First-principles data

* amorphous Ga-Zn oxide (Ga:Zn = 1:2), Zn atom (neighbours O at 1.92, 1.97, 2.04 and 2.05 Å; nearest metal Zn at 2.87 Å; 4.65 Å from the defect) at an O vacancy (charge +1; the missing O was bonded to 2 Ga and 2 Zn; nearest metals Zn at 1.7 Å, Ga at 1.8 Å, Ga at 2.2 Å, Zn at 2.9 Å and Ga at 3.6 Å): DFT (r2SCAN) (remark: not checked against measurements; a learned potential made the glass; the isotropic part lacks core polarization; this form is never the stable one in HSE06) ⁶⁷Zn isotropic hf coupling 16.5 MHz, ⁶⁷Zn hyperfine tensor eigenvalue closest to zero 15.8 MHz, intermediate-magnitude principal component of the zinc-67 hyperfine interaction 15.8 MHz, principal value of A(⁶⁷Zn) with the largest magnitude 17.8 MHz
* Hf0.5Zr0.5O2 (polar orthorhombic Pca2₁) doped with La on 6.25% of the cation sublattice and charge-balanced by vacancies on 1.56% of O sites, (111) film at 0% biaxial strain, one quasi-random Hf15Zr15La2O63 cell, lowest unconstrained path found for polarization reversal in 32 formula units: DFT-LDA (remark: not checked against measurements) activation barrier for ferroelectric switching 40.4 meV per formula unit
* amorphous SiO2 of low density, reaction Si-O + HF → Si-F + H-O of one molecule with one Si-O bond, at one 1.62 Å bond picked as typical, with the attacked Si bonded to 4 O, and the leaving O to 2 Si at an angle of 125° to the bond, with the molecule beside it, before it reacts: r²SCAN+rVV10 (remark: the glass is a bond-switching model) Bader charge on the attacked Si atom 3.26 e, AIM charge on the departing oxygen atom -1.63 e, Bader charge on the F atom of the molecule -0.81 e, Bader charge on the transferred H atom 0.76 e
* gaseous MnBr(CO), name: bromo(carbonyl)manganese: binary-encounter-Bethe (BEB) theory on Hartree-Fock orbitals with an ωB97M-V threshold (remark: not checked against measurements; Hartree-Fock's electronic state may differ from DFT's) total electron-impact ionization cross section at 8 eV 0.0348 Å², total electron-impact ionization cross section at 10 eV 0.243 Å², total electron-impact ionization cross section at 12 eV 0.650 Å², total electron-impact ionization cross section at 15 eV 1.93 Å², total electron-impact ionization cross section at 20 eV 4.02 Å², total electron-impact ionization cross section at 30 eV 6.93 Å²